{"compound": "CrTa", "space_group": "Cmmm, no. 65", "method": "PBEsol", "lowest q = 0 optical phonon frequency ν_opt (minus sign if imaginary) [cm-1]": 213.9}